First-principles data

Calculations on In2AsN (Pna21, No. 33) with r2SCAN+rVV10 yield a formation energy of -0.2 eV per atom.

Calculations on Li2CaNiO3 (R3m, No. 160) with r²SCAN yield a shear modulus of 81 GPa and a modulus of elasticity of 200 GPa.

With r2SCAN+rVV10, we obtain for CuMnOSe (P2/c) a magnetic moment per atom of 0.0 μB per atom.

Calculations on BiCuP2Se6 (R-3, No. 148) with r2SCAN+rVV10 yield an incompressibility of 28 GPa.

With r2SCAN+rVV10, we obtain for Ge2TeS6 (P1, No. 1) a formation energy of -0.2 eV per atom.

Calculations on GeBN2Cl (Pca21, No. 29) with r2SCAN+rVV10 yield a formation energy of -0.9 eV per atom.

Calculations on Ba2InF7 (P212121, No. 19) with r²SCAN yield a mass density of 5.40 g/cm^3, an E_hull (compound itself excluded from the hull) of 7 meV per atom and a cohesive energy per atom of 4.95 eV per atom.

Calculations on the (1 0 1) facet of NaFeO2 (P41212, No. 92) with r²SCAN (remark: may be polar) yield a specific surface energy of 1.0 J m-2.

Calculations on MgInN (Imma, No. 74) with PET-MAD, harmonic, on a structure that the potential relaxed and DFT didn't yield a lowest zone-center optical phonon frequency (MLIP, imaginary shown as negative) of 30 cm^-1, a highest Γ-point phonon frequency without LO-TO splitting (machine-learning potential) of 650 cm^-1, a lowest vibrational wavenumber among modes that double the unit cell (machine-learned force field, negative when imaginary) of 19 cm^-1, a most negative phonon frequency (MLIP, 0 if no imaginary modes) of 0 cm^-1, a maximum phonon frequency (machine-learning potential) of 651 cm^-1 and a mean phonon frequency ⟨ω⟩ (MLIP) of 292 cm^-1.

With r²SCAN, we obtain for the (2 0 -1) facet of RbTiTe2 (C2/m, No. 12) an ionisation energy of 4.1 eV.

With r²SCAN, we obtain for Co4RhPt (C2, No. 5) a mean atomic volume of 12 Å3/atom.

With r²SCAN, we obtain for BaGa2GeTe5 (Pc, No. 7) a mass density of 5.27 g/cm^3, an E_hull (compound itself excluded from the hull) of 44 meV per atom and a cohesive energy per atom of 3.26 eV per atom.

Calculations on SrCaGe2O6 (Pmc21, No. 26) with r²SCAN yield a mean atomic volume of 11 Å3/atom.

With r²SCAN, we obtain for HfIn (Pbcm, No. 57) (without spin polarization) a mass density of 11.15 g/cm^3, a cohesive energy per atom of 4.61 eV per atom and a total density of states (TDOS) at E_F of 0.515 per eV per atom.

With r²SCAN, we obtain for Mn3Ir4Ge (R-3m, No. 166) a mean atomic volume of 14 Å3/atom.

With r2SCAN+rVV10, we obtain for K2Ag4S3 (C2/m, No. 12) an incompressibility of 42 GPa.

With r²SCAN, we obtain for Ga4Ge3 (C2/m, No. 12) a mass density of 5.57 g/cm^3, an E_hull (compound itself excluded from the hull) of 52 meV per atom, a cohesive energy per atom of 3.23 eV per atom and a total density of states (TDOS) at E_F of 0.16 per eV per atom.

With r²SCAN, we obtain for Rb2GeF6 (I-42m, No. 121) a formation energy of -2.6 eV per atom.

With r²SCAN, we obtain for Li2Hf2RhPtAlSn (R3m) a formation energy of -0.9 eV per atom.

With r2SCAN+rVV10, we obtain for Y2Cr2S5 (Pbam, No. 55) a formation energy of -1.7 eV per atom.

Calculations on FeSc4SbO10 (Pm) with r2SCAN+U yield a site magnetic moment (max.) of 3.88 μB, a saturation magnetization of 0.00 T and an energy of the lowest non-ferromagnetic order relative to the ferromagnetic state of -151 meV per magnetic atom.

Calculations on NiGa3O3 (Cm, No. 8) with r²SCAN yield a mass density of 6.75 g/cm^3, an E_hull (compound itself excluded from the hull) of 67 meV per atom, a cohesive energy per atom of 4.64 eV per atom and a total density of states (TDOS) at E_F of 0.13 per eV per atom.

Calculations on MgPd5P4 (I4/mcm, No. 140) with r2SCAN+rVV10 yield a formation energy of -0.5 eV per atom.

With HSE, we obtain for LiAl3Si2N6 (Pmc21, No. 26) a calculated smallest direct gap of 5.52 eV, a mass density of 3.18 g/cm^3 and an E_hull (compound itself excluded from the hull) of 37 meV per atom.

Calculations on NbSeO4 (Pmm2, No. 25) with r2SCAN+rVV10 yield a mean atomic volume of 17 Å3/atom.

Calculations on BiNbSe4 (P3) with r2SCAN+rVV10 yield a formation energy of -0.7 eV per atom.

Calculations on the (3 3 1) facet of Mn2CuAl (Fm-3m, No. 225) with r²SCAN yield a specific surface energy of 1.8 J m-2.

With G0W0 from HSE06, we obtain for Cd2SnSiP4 (I-4, No. 82) a minimum direct G0W0 band gap (HSE06 starting point) of 2.12 eV and a smallest vertical gap relative to the band gap E_g, both from HSE06-based G₀W₀ of 0.00 eV.

With r2SCAN+rVV10, we obtain for VOSe (C2/m, No. 12) a mean atomic volume of 16 Å3/atom.

With r2SCAN+U+rVV10, we obtain for V(AsO4)F (Pna21, No. 33) a formation energy of -2.0 eV per atom.

Calculations on Nb7O8 (Cmmm, No. 65) with r2SCANh yield a mass density of 6.98 g/cm^3 and an E_hull (compound itself excluded from the hull) of 5 meV per atom.

With r2SCAN+rVV10, we obtain for Zn2ZrS4 (Cm, No. 8) a mass density of 4.04 g/cm^3 and a cohesive energy per atom of 4.38 eV per atom.